Calculated properties

rhombohedral BiAlO3 [R3c] was studied in DFT (r2SCAN), where its Pugh's ratio B/G equals 1.86, its speed of sound (longitudinal) equals 5.20 km/s, its transverse acoustic velocity equals 2.91 km/s, its average elastic wave velocity vm equals 3.24 km/s, its TD equals 432 K and its κph,min equals 1.2 W/mK.
HfZrMnRh [F4̄3m, cubic] was studied in DFT (r2SCAN), where its electronic density of states N(EF) with SO coupling equals 0.30 per eV per atom and its cohesive energy including spin-orbit coupling equals 5.45 eV per atom.